| crystal | system | method | remark | result |
|---|---|---|---|---|
| adsorbate-free β-Si₃N₄(0001) | etch step SOCl2(g) → Cl (on 1 Si) + SOCl (on 1 N and 1 Si) (SOCl2 breaking its S-Cl bond), 1.50 nm² surface cell | r²SCAN+rVV10 | the surface is metastable, as it has a lower form; charges from the smooth valence density | total Bader charge Q of the gas-derived atoms in the adsorbed-product structure -0.51 e |
| α-cristobalite SiO2(101) with 4.9 single silanols per nm² | etch step (*O)3TiF + H2O(g) → (*O)2TiF(OH)···*OH (H2O adding across the Ti-O back bond; Ti in place of the reacting Si atom), 1.63 nm² cell | r²SCAN+rVV10 | charges from the smooth valence density | combined Bader charge at the saddle point of the atoms originally in the gas phase 0.07 e; total Bader charge Q of the gas-derived atoms in the adsorbed-product structure 0.13 e |
| bare amorphous InGaZnO4 | etch step COF2(g) → COF (on 1 Ga and 1 O) + F (on 2 Zn) (COF2 breaking its C-F bond), 1.16 nm² cell | r²SCAN+rVV10 | one patch of a glass that a learned potential made; charges from the smooth valence density | total Bader charge Q of the gas-derived atoms in the adsorbed-product structure -0.20 e |
| GaN(10-10), with one F on each top Ga and one H on each top N | etch step *NH + HF(g) → F (on 1 Ga) + *NH-H (HF splitting its H-F bond), 0.99 nm² cell | r²SCAN+rVV10 | charges from the smooth valence density | combined Bader charge at the saddle point of the atoms originally in the gas phase -0.12 e; total Bader charge Q of the gas-derived atoms in the adsorbed-product structure -0.19 e |